First-principles data

amorphous Ga-Zn oxide (Ga:Zn = 1:1), Ga atom (neighbours O at 1.85, 1.85 and 1.85 Å; nearest metal Zn at 3.01 Å; 2.0 Å from the defect) with the most spin in its sphere at an O vacancy (charge +1; the missing O was bonded to 3 Ga; nearest metals Ga at 1.8 Å, Ga at 2.0 Å, Ga at 2.1 Å, Zn at 3.3 Å and Zn at 3.6 Å) by DFT-r2SCAN (remark: a learned potential made the glass; this form is never the stable one in HSE06) → l = 0 component of the spin population in the atom's PAW augmentation sphere 0.108 electrons, p-projected spin density integrated over the atomic PAW sphere 0.113 electrons, d-orbital spin population in the atom's PAW sphere 0.005 electrons
InGaZnO$_{4}$ (amorphous), H atom (neighbours Zn at 1.71 Å (which has 3 O), Zn at 2.00 Å (5 O); nearest O at 2.22 and 2.42 Å) with the most spin in its sphere at interstitial H (charge 0; as H on metal; nearest metals Zn at 1.7 Å, Zn at 2.0 Å, Ga at 2.7 Å, Zn at 2.9 Å and In at 3.2 Å) by LAK on r2SCAN geometries (remark: a learned potential made the glass; this form is never the stable one in HSE06) → l = 0 component of the spin population in the atom's PAW augmentation sphere 0.229 electrons
amorphous indium-gallium oxide (2:1 In:Ga), O atom (neighbours Ga at 1.85 Å (which has 4 O), Ga at 1.86 Å (3 O), In at 2.14 Å (5 O); 3.01 Å from the defect) at an O vacancy (charge +1; the missing O was bonded to 1 In and 2 Ga; nearest metals Ga at 2.1 Å, Ga at 2.5 Å, In at 2.6 Å, In at 3.3 Å and Ga at 3.3 Å) by LAK on r2SCAN geometries (remark: a learned potential made the glass; it may ionize in a larger cell; this form is never the stable one in HSE06) → l = 0 component of the spin population in the atom's PAW augmentation sphere 0.008 electrons, p-projected spin density integrated over the atomic PAW sphere 0.034 electrons
amorphous oxide with a metal composition of In:Ga:Zn = 1:1:4, Ga atom (neighbours O at 1.81, 1.82, 1.84 and 1.89 Å; nearest metal Zn at 2.79 Å; 4.6 Å from the defect) at an O vacancy (charge +1; the missing O was bonded to 1 In, 1 Ga and 1 Zn; nearest metals Ga at 1.7 Å, In at 2.1 Å, Zn at 2.4 Å, In at 3.5 Å and In at 3.5 Å) by LAK on r2SCAN geometries (remark: a learned potential made the glass; it may ionize in a larger cell; this form is never the stable one in HSE06) → l = 0 component of the spin population in the atom's PAW augmentation sphere 0.005 electrons, p-projected spin density integrated over the atomic PAW sphere 0.006 electrons, d-orbital spin population in the atom's PAW sphere 0.002 electrons
amorphous indium-zinc oxide (5:1 In:Zn), In atom (neighbours O at 2.10, 2.15, 2.18 and 2.19 Å; nearest metal In at 3.15 Å; 2.02 Å from the defect) with the most spin in its sphere at an O vacancy (charge +1; the missing O was bonded to 3 In; nearest metals In at 2.0 Å, In at 2.0 Å, In at 2.3 Å, Zn at 3.4 Å and Zn at 3.5 Å) by HSE06 on r2SCAN geometries (remark: a learned potential made the glass; it may ionize in a larger cell; this form is never the stable one in HSE06) → l = 0 component of the spin population in the atom's PAW augmentation sphere 0.108 electrons, p-projected spin density integrated over the atomic PAW sphere 0.057 electrons, d-orbital spin population in the atom's PAW sphere 0.004 electrons
amorphous oxide with a metal composition of In:Ga:Zn = 1:3:6, Zn atom (neighbours O at 1.89 and 1.90 Å; H at 1.73 Å; nearest metal Zn at 2.83 Å; 1.73 Å from the defect) with the most spin in its sphere at an O vacancy holding one H (charge 0; as H on metal; the missing O was bonded to 1 Ga and 3 Zn; nearest metals Zn at 1.8 Å, Ga at 1.9 Å, Zn at 2.2 Å, Zn at 2.7 Å and Zn at 3.5 Å) by LAK on r2SCAN geometries (remark: a learned potential made the glass; it may ionize in a larger cell; this form is never the stable one in HSE06) → l = 0 component of the spin population in the atom's PAW augmentation sphere 0.061 electrons, p-projected spin density integrated over the atomic PAW sphere 0.065 electrons, d-orbital spin population in the atom's PAW sphere -0.002 electrons
amorphous Ga-Zn oxide (Ga:Zn = 2:1), Zn atom (neighbours O at 1.95, 1.96, 1.97, 2.11 and 2.50 Å; nearest metal Zn at 2.90 Å; 4.11 Å from the defect) at an O vacancy (charge +1; the missing O was bonded to 2 Ga and 2 Zn; nearest metals Ga at 1.8 Å, Zn at 2.1 Å, Ga at 2.4 Å, Zn at 2.5 Å and Ga at 3.4 Å) by LAK on r2SCAN geometries (remark: a learned potential made the glass; this form is never the stable one in HSE06) → l = 0 component of the spin population in the atom's PAW augmentation sphere 0.003 electrons, p-projected spin density integrated over the atomic PAW sphere 0.003 electrons, d-orbital spin population in the atom's PAW sphere 0.001 electrons
amorphous oxide with a metal composition of In:Ga:Zn = 2:1:3, Zn atom (neighbours O at 1.89, 1.95, 2.05 and 2.13 Å; nearest metal Ga at 2.75 Å; 2.56 Å from the defect) at interstitial H (charge 0; as H on metal; nearest metals Zn at 1.8 Å, Zn at 1.9 Å, Zn at 2.6 Å, Ga at 2.6 Å and Zn at 3.0 Å) by HSE06 on r2SCAN geometries (remark: a learned potential made the glass; the structure isn't a minimum in HSE06; this form is never the stable one in HSE06) → l = 0 component of the spin population in the atom's PAW augmentation sphere -0.002 electrons, p-projected spin density integrated over the atomic PAW sphere -0.002 electrons, d-orbital spin population in the atom's PAW sphere 0.000 electrons
amorphous oxide with a metal composition of In:Ga:Zn = 1:3:2, O atom (neighbours Ga at 1.87 Å (which has 4 O), Zn at 1.97 Å (4 O), In at 2.08 Å (4 O), Zn at 2.37 Å (5 O); 5.29 Å from the defect) at an O vacancy holding one H (charge 0; as H on metal; the missing O was bonded to 2 Ga and 1 Zn; nearest metals Ga at 1.9 Å, Zn at 1.9 Å, Ga at 2.5 Å, Ga at 3.2 Å and In at 3.4 Å) by DFT-r2SCAN (remark: a learned potential made the glass; this form is never the stable one in HSE06) → l = 0 component of the spin population in the atom's PAW augmentation sphere 0.008 electrons, p-projected spin density integrated over the atomic PAW sphere 0.071 electrons
amorphous oxide with a metal composition of In:Ga:Zn = 1:4:1, Ga atom (neighbours O at 1.89, 1.90 and 1.90 Å; H at 1.88 Å; nearest metal Zn at 3.00 Å; 1.66 Å from the defect) with the most spin in its sphere at an O vacancy holding one H (charge 0; as H on metal; the missing O was bonded to 2 Ga and 1 Zn; nearest metals Ga at 1.7 Å, Ga at 2.0 Å, Zn at 2.2 Å, Ga at 3.3 Å and Ga at 3.3 Å) by DFT-r2SCAN (remark: a learned potential made the glass; it may ionize in a larger cell; this form is never the stable one in HSE06) → l = 0 component of the spin population in the atom's PAW augmentation sphere 0.124 electrons, p-projected spin density integrated over the atomic PAW sphere 0.071 electrons, d-orbital spin population in the atom's PAW sphere 0.004 electrons
amorphous gallium-zinc oxide (1:5 Ga:Zn), Zn atom (neighbours O at 1.92, 1.97, 2.00 and 2.00 Å; nearest metal Ga at 3.08 Å; 4.64 Å from the defect) at an O vacancy (charge +1; the missing O was bonded to 1 Ga and 2 Zn; nearest metals Ga at 1.8 Å, Zn at 1.9 Å, Zn at 2.6 Å, Zn at 2.8 Å and Zn at 2.9 Å) by HSE06 on r2SCAN geometries (remark: a learned potential made the glass; this form is never the stable one in HSE06) → l = 0 component of the spin population in the atom's PAW augmentation sphere 0.003 electrons, p-projected spin density integrated over the atomic PAW sphere 0.003 electrons, d-orbital spin population in the atom's PAW sphere 0.001 electrons
amorphous In-Ga-Zn oxide (In:Ga:Zn = 5:1:6), In atom (neighbours O at 2.14, 2.16, 2.16, 2.17 and 2.27 Å; nearest metal Zn at 3.00 Å; 3.46 Å from the defect) at interstitial H (charge 0; as H on metal; nearest metals Zn at 1.8 Å, Zn at 1.8 Å, In at 2.1 Å, Zn at 2.9 Å and In at 3.5 Å) by DFT-r2SCAN (remark: a learned potential made the glass; the structure isn't a minimum in HSE06; this form is never the stable one in HSE06) → l = 0 component of the spin population in the atom's PAW augmentation sphere -0.002 electrons, p-projected spin density integrated over the atomic PAW sphere -0.002 electrons, d-orbital spin population in the atom's PAW sphere 0.000 electrons
amorphous In-Ga-Zn oxide (In:Ga:Zn = 3:1:2), O atom (neighbours In at 2.05 Å (which has 4 O), In at 2.13 Å (6 O), In at 2.16 Å (5 O); 2.76 Å from the defect) at an O vacancy (charge +1; the missing O was bonded to 2 In and 1 Ga; nearest metals In at 1.9 Å, In at 2.1 Å, Ga at 2.3 Å, In at 3.3 Å and In at 3.7 Å) by HSE06 on r2SCAN geometries (remark: a learned potential made the glass; it may ionize in a larger cell; this form is never the stable one in HSE06) → l = 0 component of the spin population in the atom's PAW augmentation sphere 0.006 electrons, p-projected spin density integrated over the atomic PAW sphere 0.054 electrons
Ga$_{2}$O$_{3}$ (amorphous), Ga atom (neighbours O at 1.84, 1.86, 1.86, 1.94 and 2.10 Å; nearest metal Ga at 2.87 Å; 4.7 Å from the defect) at an O vacancy holding one H (charge 0; as H on metal; the missing O was bonded to 3 Ga; nearest metals Ga at 1.4 Å, Ga at 1.8 Å, Ga at 2.6 Å, Ga at 3.4 Å and Ga at 3.5 Å) by HSE06 on r2SCAN geometries (remark: a learned potential made the glass; this form is never the stable one in HSE06) → l = 0 component of the spin population in the atom's PAW augmentation sphere 0.003 electrons, p-projected spin density integrated over the atomic PAW sphere 0.004 electrons, d-orbital spin population in the atom's PAW sphere 0.001 electrons
amorphous In-Ga-Zn oxide (In:Ga:Zn = 1:1:2), In atom (neighbours O at 2.07, 2.08, 2.14 and 2.15 Å; nearest metal In at 3.00 Å; 2.8 Å from the defect) at an O vacancy holding one H (charge 0; as H on metal; the missing O was bonded to 3 In and 1 Zn; nearest metals Zn at 1.9 Å, In at 2.2 Å, In at 2.8 Å, In at 3.4 Å and Zn at 3.8 Å) by LAK on r2SCAN geometries (remark: a learned potential made the glass; this form is never the stable one in HSE06) → l = 0 component of the spin population in the atom's PAW augmentation sphere 0.006 electrons, p-projected spin density integrated over the atomic PAW sphere 0.023 electrons, d-orbital spin population in the atom's PAW sphere 0.009 electrons
amorphous oxide with a metal composition of In:Ga:Zn = 1:2:1, In atom (neighbours O at 2.03, 2.11, 2.14, 2.20 and 2.36 Å; nearest metal Ga at 3.15 Å; 2.75 Å from the defect) at an O vacancy (charge +1; the missing O was bonded to 3 In; nearest metals In at 2.0 Å, In at 2.2 Å, In at 2.8 Å, Ga at 3.3 Å and Ga at 3.9 Å) by HSE06 on r2SCAN geometries (remark: a learned potential made the glass; this form is never the stable one in HSE06) → l = 0 component of the spin population in the atom's PAW augmentation sphere 0.003 electrons, p-projected spin density integrated over the atomic PAW sphere 0.000 electrons, d-orbital spin population in the atom's PAW sphere 0.000 electrons
amorphous oxide with a metal composition of In:Ga:Zn = 4:1:1, H atom (neighbours Zn at 1.70 Å (which has 4 O); nearest O at 2.25 and 2.33 Å) with the most spin in its sphere at interstitial H (charge 0; as H on metal; nearest metals Zn at 1.7 Å, In at 2.5 Å, In at 2.7 Å, Zn at 2.9 Å and In at 3.1 Å) by DFT-r2SCAN (remark: a learned potential made the glass; the structure isn't a minimum in HSE06; this form is never the stable one in HSE06) → l = 0 component of the spin population in the atom's PAW augmentation sphere 0.235 electrons
amorphous gallium-zinc oxide (5:1 Ga:Zn), O atom (neighbours Ga at 1.84 Å (which has 4 O), Ga at 1.87 Å (2 O), Ga at 1.89 Å (4 O); 2.82 Å from the defect) at an O vacancy holding one H (charge 0; as H on metal; the missing O was bonded to 3 Ga; nearest metals Ga at 1.6 Å, Ga at 1.8 Å, Ga at 2.3 Å, Ga at 3.4 Å and Ga at 3.5 Å) by DFT-r2SCAN (remark: a learned potential made the glass; this form is never the stable one in HSE06) → l = 0 component of the spin population in the atom's PAW augmentation sphere 0.005 electrons, p-projected spin density integrated over the atomic PAW sphere 0.030 electrons
amorphous oxide with a metal composition of In:Ga:Zn = 2:3:1, O atom (neighbours Zn at 1.95 Å (which has 4 O), In at 2.11 Å (5 O), In at 2.15 Å (5 O), In at 2.22 Å (6 O); 3.22 Å from the defect) at an O vacancy (charge +1; the missing O was bonded to 2 In, 1 Ga and 1 Zn; nearest metals In at 1.9 Å, Zn at 2.2 Å, In at 2.4 Å, Ga at 2.6 Å and Ga at 3.7 Å) by LAK on r2SCAN geometries (remark: a learned potential made the glass; it may ionize in a larger cell; this form is never the stable one in HSE06) → l = 0 component of the spin population in the atom's PAW augmentation sphere 0.006 electrons, p-projected spin density integrated over the atomic PAW sphere 0.045 electrons
amorphous indium-zinc oxide (1:1 In:Zn), Zn atom (neighbours O at 1.95, 1.99, 2.04 and 2.09 Å; nearest metal Zn at 2.80 Å; 2.08 Å from the defect) at an O vacancy (charge +1; the missing O was bonded to 2 In and 1 Zn; nearest metals In at 2.0 Å, Zn at 2.1 Å, In at 2.2 Å, In at 3.1 Å and In at 3.3 Å) by LAK on r2SCAN geometries (remark: a learned potential made the glass; it may ionize in a larger cell; this form is never the stable one in HSE06) → l = 0 component of the spin population in the atom's PAW augmentation sphere 0.002 electrons, p-projected spin density integrated over the atomic PAW sphere 0.006 electrons, d-orbital spin population in the atom's PAW sphere 0.008 electrons
amorphous oxide with a metal composition of In:Ga:Zn = 2:1:2, O atom (neighbours Zn at 1.97 Å (which has 4 O), In at 2.13 Å (5 O), In at 2.20 Å (4 O), In at 2.25 Å (6 O); 3.09 Å from the defect) at an O vacancy holding one H (charge 0; as H on metal; the missing O was bonded to 2 In and 1 Zn; nearest metals Zn at 1.8 Å, In at 2.1 Å, In at 2.4 Å, Zn at 2.9 Å and Ga at 3.6 Å) by LAK on r2SCAN geometries (remark: a learned potential made the glass; this form is never the stable one in HSE06) → l = 0 component of the spin population in the atom's PAW augmentation sphere 0.009 electrons, p-projected spin density integrated over the atomic PAW sphere 0.108 electrons
amorphous oxide with a metal composition of In:Ga:Zn = 4:2:3, In atom (neighbours O at 2.06, 2.10, 2.11, 2.13 and 2.20 Å; nearest metal In at 3.13 Å; 5.08 Å from the defect) at an O vacancy (charge +1; the missing O was bonded to 1 In, 1 Ga and 1 Zn; nearest metals Ga at 1.9 Å, Zn at 2.3 Å, In at 2.6 Å, Zn at 3.0 Å and In at 3.5 Å) by LAK on r2SCAN geometries (remark: a learned potential made the glass; it may ionize in a larger cell; this form is never the stable one in HSE06) → l = 0 component of the spin population in the atom's PAW augmentation sphere 0.002 electrons, p-projected spin density integrated over the atomic PAW sphere 0.001 electrons, d-orbital spin population in the atom's PAW sphere 0.000 electrons
In$_{2}$O$_{3}$ (amorphous), In atom (neighbours O at 2.11, 2.12, 2.12, 2.14 and 2.33 Å; nearest metal In at 3.19 Å; 3.94 Å from the defect) at an O vacancy holding one H (charge 0; as H on metal; the missing O was bonded to 3 In; nearest metals In at 2.1 Å, In at 2.5 Å, In at 2.5 Å, In at 3.3 Å and In at 3.6 Å) by HSE06 on r2SCAN geometries (remark: a learned potential made the glass; it may ionize in a larger cell; this form is never the stable one in HSE06) → l = 0 component of the spin population in the atom's PAW augmentation sphere 0.003 electrons, p-projected spin density integrated over the atomic PAW sphere 0.003 electrons, d-orbital spin population in the atom's PAW sphere 0.005 electrons
amorphous gallium-zinc oxide (1:2 Ga:Zn), Zn atom (neighbours O at 1.89, 1.94, 1.95 and 1.96 Å; nearest metal Ga at 3.06 Å; 3.94 Å from the defect) at an O vacancy holding one H (charge 0; as H on metal; the missing O was bonded to 3 Ga; nearest metals Ga at 1.7 Å, Ga at 1.9 Å, Ga at 2.1 Å, Zn at 2.6 Å and Zn at 3.4 Å) by HSE06 on r2SCAN geometries (remark: a learned potential made the glass; it may ionize in a larger cell; this form is never the stable one in HSE06) → l = 0 component of the spin population in the atom's PAW augmentation sphere 0.002 electrons, p-projected spin density integrated over the atomic PAW sphere 0.002 electrons, d-orbital spin population in the atom's PAW sphere 0.002 electrons